Calculated properties

crystal; space group; case; theory; remark; result; experiment
BaSr₂Ti₃O₉; Cmmm; -1% biaxial strain in the (001) plane; rigid-ion Morse (force field); -; atomic volume 12.2 Å^3/atom; -
BiSbTe3; -; sheet; DFT-PBEsol; -; conduction band minimum below the vacuum level 4.41 eV; -
SnHfS₃; Pnma; -3% uniaxial strain along [010]; DFT-PBEsol; -; "strain energy 7.012 meV per atom; uniaxial stress (tension positive) -3.253 GPa"; -
beta-GaSe; P63/mmc; +1.12% shear strain between [1-100] and [0001]; SCAN; doubtful; CBM effective mass 0.13 m_0; unstrained GaSe (hexagonal, P63/mmc): electron mass = 0.5 m_e (in the basal plane)
ZrPtP2Cl2; Pm; -0.5% uniaxial strain along [100]; rev-vdW-DF2; -; calculated minimum direct band gap 0.230 eV; -
MgZn₅O₆; R3; -; rigid-ion Morse (force field); -; "polycrystalline shear modulus in the Voigt-Reuss-Hill approximation 37.44 GPa; E_VRH 103.4 GPa; second-order elastic constant C11 205.3 GPa; second-order elastic constant C12 135.5 GPa; second-order elastic constant C13 117.7 GPa; second-order elastic constant C33 166.7 GPa"; -
Ti₂MoCN₂; P-3m1; +2.4% uniaxial strain along [1-100]; DFT-r2SCAN; -; calculated band gap 0.00 eV; -
Sr₂TiHfO₆; P4/mmm; -; DFT-PBE; -; E_form -3.20 eV atom⁻¹; -
PtO₈ICl; R3; -; rVV10; -; calculated minimum direct band gap 0.400 eV; -
WMoO₆; -; 2D form, +2.4% uniaxial strain along a shortest lattice vector; DFT-PBE; -; in-plane strain perpendicular to the loading direction -0.525 %; -
Ba2SrCo3O6; P6322; -; PBE+U; -; total magnetic moment per atom 0.00 μB/atom; -
SrFeSnBi; I4/mmm; on the lattice of SrFePbBi; DFT-r2SCAN; -; "density of states within about 0.2 eV of the Fermi energy 0.651 states/eV per atom; maximum site-projected spin moment 2.823 μ_B"; -